Simulation summary

ωB97M-V//r2SCAN+rVV10 predicts that the reaction O-H* + SiH2I2 → O-SiHI2* + H2 at a full inhibitor layer of (dimethylamino)trimethylsilane (bound by SiMe3(NMe2) + H* → SiC3H9* + C2H7N; 2.8 per nm²), less one molecule per cell, on a-SiO<sub>2</sub> (4.1 OH/nm²) (surface cell area 1.45 nm²) (remark: not checked against measurements; one patch of a glass that a learned potential made; the slab has a lower form) has an energy change of reaction from isolated reactants to adsorbed products of -0.89 eV and a ΔE<sub>r</sub> for non-interacting reactants going to non-interacting products of -0.78 eV. rev-vdW-DF2//r2SCAN+rVV10 predicts that the reaction [C2H3O2]* + HfCpCl3 → Cl* + [C2H3O2]Hf(C5H5)Cl2* (HfCpCl3 = trichloro(cyclopentadienyl)hafnium) at a full inhibitor layer of acetic acid (bound by AcOH → C2H3O2* + ½ H2; 6.7 per nm²) on Cu(111) (clean surface) (surface cell area 1.48 nm²) (remark: not checked against measurements) has an apparent activation energy relative to the separated reactants of 0.73 eV, an activation barrier relative to the adsorbed state of 1.10 eV and an energy change of reaction from isolated reactants to adsorbed products of -0.65 eV. transition-state theory on r2SCAN+rVV10 predicts that HfCl4 adsorbed on Si(100)-(2×1), with one NH2 and one H on each dimer, and every NH2 on the same side of the row (1.18 nm² cell, gas at 10 Pa) (remark: not checked against measurements) has a base-10 logarithm of the equilibrium fractional coverage of the intact adsorbate at 250 °C, without reactions of 0.0. transition-state theory on optB88-vdW//r2SCAN+rVV10 predicts that the reaction Mo(cht)(CO)3 → Mo(cht)(CO)2* + CO (Mo(cht)(CO)3 = tricarbonyl(cycloheptatriene)molybdenum) on amorphous WO3 with 4.1 OH per nm² (a model of tungsten's native oxide) (1.46 nm² cell, gas at 10 Pa) (remark: r2SCAN+rVV10 missed its lab check on sticking probabilities; a structure isn't fully relaxed; one patch of a glass that a learned potential made; the path was followed in a higher electronic state) has a log10 of the site-normalised net rate (s⁻¹) at 150 °C, parallel reactions not considered of -8.8, a log10 of the site-normalised net rate (s⁻¹) at 250 °C, parallel reactions not considered of -7.3, a log10 of the site-normalised net rate (s⁻¹) at 350 °C, parallel reactions not considered of -6.2 and a log10 of the site-normalised net rate (s⁻¹) at 450 °C, parallel reactions not considered of -5.4. RPBE//r2SCAN+rVV10 predicts that the reaction C4H10O3P* + H2 → BuPO3H2 + H* at a full inhibitor layer of butylphosphonic acid (bound by BuPO3H2 → PC4H10O3* + ½ H2; 5.6 per nm²) on pristine TiN(100) (surface cell area 1.78 nm²) (remark: r2SCAN+rVV10 missed its lab check on layers' densities and losses) has an energy change of reaction from isolated reactants to adsorbed products of 2.51 eV, a ΔE<sub>r</sub> for non-interacting reactants going to non-interacting products of 0.40 eV and a by-product desorption energy of -2.10 eV. r2SCAN+rVV10 predicts that the reaction [C6H5N]H* + Hf(NMe2)4 → [C6H5N]Hf(NMe2)3* + HNMe2 (Hf(NMe2)4 = tetrakis(dimethylamido)hafnium) at a full inhibitor layer of aniline (bound by aniline → C6H6N* + H*; 2.7 per nm²) on unpassivated (010)-oriented NiSi (Pnma axes, with b the smallest lattice constant) (surface cell area 1.13 nm²) (remark: an unconfirmed saddle; other bonds change too; the slab has a lower form) has a reacting H-N distance at the transition state (shorter of two) of 1.22 angstrom, a d<sub>long</sub>(H-N) of the reacting pairs at the TS of 1.41 angstrom, a reacting Hf-N distance at the transition state (shorter of two) of 2.26 angstrom and a d<sub>long</sub>(Hf-N) of the reacting pairs at the TS of 2.50 angstrom. rev-vdW-DF2//r2SCAN+rVV10 gives the reaction Ru(tmm)(CO)3 → Ru(tmm)(CO)2* + CO* (Ru(tmm)(CO)3 = tricarbonyl(trimethylenemethane)ruthenium) at a full inhibitor layer of (dimethylamino)trimethylsilane (bound by SiMe3(NMe2) → SiC5H14N* + H*; 2.7 per nm²) on bare CoSi<sub>2</sub>(111) with the surface stacking sequence Si/Co/Si (surface cell area 1.10 nm²) (remark: not checked against measurements; a higher saddle may lie on the way; a spectator ligand has slipped on or left its metal; from a constrained structure, not a true saddle; the top may be a constrained point on the way into the layer) an apparent activation energy relative to the separated reactants of 1.90 eV, an activation barrier relative to the adsorbed state of 2.33 eV and a shift of the transition-state energy by the inhibitor, inhibited less uninhibited surface, each at its best site of 3.38 eV. transition-state theory on optB88-vdW//r2SCAN+rVV10 predicts that the reaction Si-H* + MoO2Cl2 → Si-(MoO2Cl2·H)* on hydrogen-passivated Si<sub>0.5</sub>Ge<sub>0.5</sub>(100)-(2×1) surface with a single H on every dimer atom (surface cell area 1.22 nm², p = 10 Pa) (remark: r2SCAN+rVV10 missed its lab check on sticking probabilities; one random arrangement of the alloy; the product can fall back, so it assumes a further step that takes 1 s; with estimated vibrations) has a log10 of the site-normalised net rate (s⁻¹) at 150 °C, parallel reactions not considered of -5.8, a log10 of the site-normalised net rate (s⁻¹) at 250 °C, parallel reactions not considered of -7.3, a log10 of the site-normalised net rate (s⁻¹) at 350 °C, parallel reactions not considered of -8.3 and a log10 of the site-normalised net rate (s⁻¹) at 450 °C, parallel reactions not considered of -9.0. transition-state theory on rev-vdW-DF2//r2SCAN+rVV10 gives bis(ethylcyclopentadienyl)ruthenium adsorbed on a full inhibitor layer of butyl(dimethylamino)dimethylsilane (bound by SiMe2(nBu)(NMe2) → SiC8H20N* + ½ H2; 1.9 per nm²), less one molecule per cell, on Ru(0001) (clean surface) (surface cell area 1.57 nm²) (remark: not checked against measurements; the inhibitors move aside, over an unknown barrier; with estimated vibrations) a molecular desorption activation energy from the local Arrhenius slope at 250 °C of 0.93 eV, a log10 of the molecular desorption rate constant in s⁻¹ at 150 °C of 7.3, a log10 of the molecular desorption rate constant in s⁻¹ at 250 °C of 9.5 and a log10 of the molecular desorption rate constant in s⁻¹ at 350 °C of 10.9. transition-state theory on rev-vdW-DF2//r2SCAN+rVV10 gives tris(methylcyclopentadienyl)yttrium adsorbed on a full inhibitor layer of (dimethylamino)trimethylsilane (bound by SiMe3(NMe2) → SiC5H14N* + ½ H2; 2.0 per nm²) on bare W(110) (1.48 nm² cell, gas at 10 Pa) (remark: not checked against measurements; with estimated vibrations) a base-10 logarithm of the equilibrium fractional coverage of the intact adsorbate at 250 °C, without reactions of -7.6. transition-state theory on r2SCAN+rVV10 gives the reaction [C5H4N]* + MoO2Cl2 → Cl* + [C5H4N]MoO2Cl* at a full inhibitor layer of pyridine (bound by pyridine → C5H4N* + ½ H2; 4.2 per nm²) on Pt(111) (clean surface) (surface cell area 1.67 nm², p = 10 Pa) (remark: not checked against measurements; an unconfirmed saddle; the adsorbed precursor is ionized, so this holds only at about one per cell; with estimated vibrations) a log10 of the prefactor of the reaction from the adsorbed state in s⁻¹ at 400 °C of 12.3 and a log10 of the forward rate constant from the adsorbed state (s⁻¹) at 400 °C of -0.3. transition-state theory on ωB97M-V//r2SCAN+rVV10 predicts that the reaction Cl* + aniline → NHPh* + HCl on chlorinated (-111) face of monoclinic-phase HfO<sub>2</sub> with 2.3 singly coordinated and 6.9 bridging Cl ligands per nm² (surface cell area 1.31 nm², p = 10 Pa) (remark: r2SCAN+rVV10 missed its lab check on sticking probabilities; a lower path may exist; includes the strain of a crowded layer; the saddle may be that of another motion) has a log10 of the site-normalised net rate (s⁻¹) at 150 °C, parallel reactions not considered of -12.1, a log10 of the site-normalised net rate (s⁻¹) at 250 °C, parallel reactions not considered of -10.1, a log10 of the site-normalised net rate (s⁻¹) at 350 °C, parallel reactions not considered of -8.7 and a log10 of the site-normalised net rate (s⁻¹) at 450 °C, parallel reactions not considered of -7.7. transition-state theory on rev-vdW-DF2//r2SCAN+rVV10 gives the reaction MoO2Cl2 → MoO2Cl* + Cl* at a full inhibitor layer of aniline (bound by aniline → aniline*; 1.3 per nm²) on Ir(111) (clean surface) (surface cell area 1.59 nm², p = 10 Pa) (remark: not checked against measurements; the product can fall back, so it assumes a further step that takes 1 s; with estimated vibrations) a log10 of the site-normalised net rate (s⁻¹) at 250 °C, parallel reactions not considered of 2.0, a log10 of the site-normalised net rate (s⁻¹) at 400 °C, parallel reactions not considered of 1.7 and a log10 of the site-normalised net rate (s⁻¹) at 550 °C, parallel reactions not considered of 1.1. transition-state theory on HSE06-D3(BJ)//r2SCAN+rVV10 predicts that the reaction MoF6 → MoF5* + F* at a full inhibitor layer of butylphosphonic acid (bound by BuPO3H2 + OH* → PC4H10O3* + H2O; 5.4 per nm²) on amorphous Al2O3 with 7.2 OH per nm² (1.11 nm² cell, gas at 10 Pa) (remark: not checked against measurements; from a constrained structure, not a true saddle; one patch of a glass that a learned potential made; the reference layer relaxed to a lower form; the slab has a lower form; with estimated vibrations) has a log10 of the forward rate constant from the adsorbed state (s⁻¹) at 400 °C of -34.1. ωB97M-V//r2SCAN+rVV10 predicts that the reaction C2H2N3* + H2O → triazole + OH* at a full inhibitor layer of 1,2,4-triazole (bound by triazole + NH2* → C2H2N3* + NH3; 3.4 per nm²) on a-Si<sub>3</sub>N<sub>4</sub> with an areal density of 4.3 per nm² for NH<sub>2</sub> and 4.3 per nm² for NH (surface cell area 1.16 nm²) (remark: r2SCAN+rVV10 missed its lab check on layers' densities and losses; a higher saddle may lie on the way; a lower path may exist; its edge-sharing tetrahedra may be unusually reactive; one patch of a glass that a learned potential made; the slab has a lower form) has an activation barrier relative to the adsorbed state of 2.46 eV and an apparent activation energy relative to the separated reactants of 1.67 eV. transition-state theory on ωB97M-V//r2SCAN+rVV10 predicts that the reaction O-H* + Hf(NMe2)4 → O-Hf(NMe2)3* + HNMe2 (Hf(NMe2)4 = tetrakis(dimethylamido)hafnium) at a full inhibitor layer of (dimethylamino)trimethylsilane (bound by SiMe3(NMe2) + H* → SiC3H9* + C2H7N; 2.5 per nm²), less one molecule per cell, on amorphous Si2N2O with 1.7 NH2, 3.4 OH and 3.4 NH per nm² (1.18 nm² cell, gas at 10 Pa) (remark: not checked against measurements; its edge-sharing tetrahedra may be unusually reactive; one patch of a glass that a learned potential made; the slab has a lower form; with estimated vibrations) has an Arrhenius parameter E<sub>a</sub> for the rate constant from the adsorbed state at 250 °C of 0.43 eV, a log10 of the forward rate constant from the adsorbed state (s⁻¹) at 250 °C of 4.4, a log10(k<sub>rev</sub>/s⁻¹) at 250 °C of 4.6 and a base-10 logarithm of the reactive sticking coefficient, 250 °C of -6.8. RPBE//r2SCAN+rVV10 predicts that the reaction MoCl5 → MoCl4* + Cl* on 0.50 ML O/Mo(110) in the (2×1) phase (3-fold hollow sites) (surface cell area 1.12 nm²) (remark: not checked against measurements) has an energy change of reaction from isolated reactants to adsorbed products of -1.57 eV. transition-state theory on HSE06-D3(BJ)//r2SCAN+rVV10 predicts that the reaction Si-H* + HfCp(NMe2)3 → Si-Hf(C5H5)(NMe2)2* + HNMe2 (HfCp(NMe2)3 = (cyclopentadienyl)tris(dimethylamido)hafnium) on H/4H-SiC(0001) (one H on every first-layer Si) (surface cell area 0.98 nm², p = 10 Pa) (remark: r2SCAN+rVV10 missed its lab check on sticking probabilities; from a constrained structure, not a true saddle; on the hexagonally stacked one of this polytype's two terraces; with estimated vibrations) has a log10 of the site-normalised net rate (s⁻¹) at 150 °C, parallel reactions not considered of -16.1, a log10 of the site-normalised net rate (s⁻¹) at 250 °C, parallel reactions not considered of -13.9, a log10 of the site-normalised net rate (s⁻¹) at 350 °C, parallel reactions not considered of -12.3 and a log10 of the site-normalised net rate (s⁻¹) at 450 °C, parallel reactions not considered of -11.2. transition-state theory on r2SCAN+rVV10 gives the reaction C2H5O* + H2 → EtOH + H* at a full inhibitor layer of ethanol (bound by EtOH → C2H5O* + H*; 5.1 per nm²) on clean (001) surface of C54-TiSi<sub>2</sub> (surface cell area 1.57 nm², p = 10 Pa) (remark: this method missed its lab check on layers' densities and losses; other bonds change too; the reference surface relaxed to a lower form; the slab has a lower form; the surface rearranged as it relaxed) a log10(k<sub>rev</sub>/s⁻¹) at 250 °C of 9.6, an Arrhenius activation energy for desorption of the gaseous product at 250 °C of 1.06 eV, a lg(A/s⁻¹), desorption of the gaseous product, T = 250 °C of 17.1 and a base-10 logarithm of the product desorption rate constant in s⁻¹ at 250 °C of 6.9. transition-state theory on r2SCAN+rVV10 gives the reaction C3H9OSi* + H2O → C3H10OSi + OH* at a full inhibitor layer of (dimethylamino)trimethylsilane (bound by SiMe3(NMe2) + H* → SiC3H9* + C2H7N; 2.8 per nm²) on wurtzite CoO(0001) with 5.7 bridging OH per nm² (a model of native cobalt oxide) (surface cell area 1.40 nm², p = 10 Pa) (remark: this method missed its lab check on layers' densities and losses; a higher saddle may lie on the way; includes a rearrangement of the surface; the saddle may be that of another motion; the top comes before the co-reactant splits) a log10 of the site-normalised net rate (s⁻¹) at 150 °C, parallel reactions not considered of -3.2, a log10 of the site-normalised net rate (s⁻¹) at 250 °C, parallel reactions not considered of -2.1, a log10 of the site-normalised net rate (s⁻¹) at 350 °C, parallel reactions not considered of -1.7 and a log10 of the site-normalised net rate (s⁻¹) at 450 °C, parallel reactions not considered of -1.4. transition-state theory on r2SCAN+rVV10 predicts that (1-ethyl-1,4-cyclohexadiene)(ethylbenzene)ruthenium adsorbed on a-InGaZnO<sub>4</sub> (6.9 OH/nm²) (surface cell area 1.16 nm², p = 10 Pa) (remark: not checked against measurements; crowded by its periodic images; one patch of a glass that a learned potential made; the slab has a lower form) has a base-10 logarithm of the equilibrium fractional coverage of the intact adsorbate at 250 °C, without reactions of -3.4. transition-state theory on HSE06-D3(BJ)//r2SCAN+rVV10 gives the reaction C6H11O* + H2 → C6H12O + H* at a full inhibitor layer of 3-hexyne (bound by hexyne + H* → C6H11*; 2.7 per nm²) on amorphous MoO<sub>3</sub> with an OH density of 4.1 nm⁻², as a model of native Mo oxide (surface cell area 1.46 nm², p = 10 Pa) (remark: r2SCAN+rVV10 missed its lab check on layers' densities and losses; one patch of a glass that a learned potential made; the loss may only thin the layer; with estimated vibrations) a log10 of the site-normalised net rate (s⁻¹) at 150 °C, parallel reactions not considered of -24.2, a log10 of the site-normalised net rate (s⁻¹) at 250 °C, parallel reactions not considered of -18.9, a log10 of the site-normalised net rate (s⁻¹) at 350 °C, parallel reactions not considered of -15.3 and a log10 of the site-normalised net rate (s⁻¹) at 450 °C, parallel reactions not considered of -12.7. optB88-vdW//r2SCAN+rVV10 predicts that HfCl4 adsorbed on a full inhibitor layer of (dimethylamino)trimethylsilane (bound by SiMe3(NMe2) + H* → SiC3H9* + C2H7N; 2.8 per nm²), less one molecule per cell, on ZnO(0001) (wurtzite, hydroxylated, bridging OH 5.6/nm²) (surface cell area 1.44 nm²) (remark: not checked against measurements; includes a rearrangement of the surface; the polar slab has an unscreened field) has an E<sub>ads</sub> of the molecule (negative = bound) of -3.44 eV. transition-state theory on r2SCAN+rVV10 gives the reaction O-H* + MoCl5 → O-MoCl4* + HCl on rutile SnO<sub>2</sub>(110), hydroxylated (terminal OH: 4.7 nm⁻², bridging OH: 4.7 nm⁻²) (surface cell area 1.29 nm², p = 10 Pa) (remark: this method missed its lab check on sticking probabilities; includes a surface proton's move; other bonds change too; sensitive to the slab's thickness; the saddle may be that of another motion) an Arrhenius parameter E<sub>a</sub> for the rate constant from the adsorbed state at 250 °C of 0.77 eV, a log10 of the prefactor of the reaction from the adsorbed state in s⁻¹ at 250 °C of 13.3 and a log10 of the forward rate constant from the adsorbed state (s⁻¹) at 250 °C of 5.9.